DFT results

interstitial of Mo within the atomic layer of free-standing single-layer MoSi2N4 by HSE (remark: the same atoms are lower as another defect; not checked against measurements) => binding energy of the free neutral atom to the sheet (positive if bound) -3.19 eV